DFT results

When the reaction O-Ti(C5H5)(NMe2)2* + NH3 → O-Ti(C5H5)(NH2)(NMe2)* + HNMe2 (co-reactant's ligand exchange; following O-H* + TiCp(NMe2)3 → O-Ti(C5H5)(NMe2)2* + HNMe2; the grafted Ti is bonded to one O of the surface) on low-cristobalite SiO₂(101) carrying 4.9 single (Q³) SiOH groups per 100 Å² (slab area 1.63 nm² per cell) is calculated with transition-state theory on HSE06-D3(BJ)//r²SCAN+rVV10 (remark: r2SCAN+rVV10 missed its lab check on barriers; a higher saddle may lie on the way), the log10(r/s⁻¹) per free site from the gas at 1 Torr and 100 °C is -4.1, the log10(r/s⁻¹) per free site from the gas at 1 Torr and 200 °C is -3.0, the log10(r/s⁻¹) per free site from the gas at 1 Torr and 300 °C is -2.3, the log10(r/s⁻¹) per free site from the gas at 1 Torr and 400 °C is -1.7, the log10 of the rate constant (s⁻¹) for reaction from the adsorbed state at 100 °C is -2.9 and the log10 of the rate constant (s⁻¹) for reaction from the adsorbed state at 200 °C is 0.1.